First-principles data

According to rev-vdW-DF2, Ti(CH₂)(CH₃)* → Ti(CH₃)* + CH₂* on Si-terminated C54-TiSi₂(111) has a length of the breaking Ti-C bond in the transition state of 2.92 Å, an absolute value of the transition-state imaginary frequency, frozen slab of 97 1/cm, a net Bader charge on the adsorbate in the activated complex of -0.16 e and a zero-point energy contribution to the forward activation barrier of -0.03 eV.

According to rev-vdW-DF2, the reaction Ti(CH3C(CH2)CH3)I3* → TiI3* + CH3C(CH2)CH3* on Al-terminated Al3Ti(110) (remark: the saddle has no imaginary mode on a rigid slab) has a length of the breaking Ti-C bond in the transition state of 4.32 Å, a net Bader charge on the adsorbate in the activated complex of -2.13 e and a zero-point energy contribution to the forward activation barrier of -0.02 eV.

According to rev-vdW-DF2, the surface reaction Ti(C₂H₄)Br₃(a) → TiBr₃(a) + C₂H₄(a) over Al-terminated TiAl(110) (γ phase) has a length of the breaking Ti-C bond in the transition state of 3.83 Å, an absolute value of the transition-state imaginary frequency, frozen slab of 53 1/cm, a net Bader charge on the adsorbate in the activated complex of -2.22 e and a zero-point energy contribution to the forward activation barrier of -0.02 eV.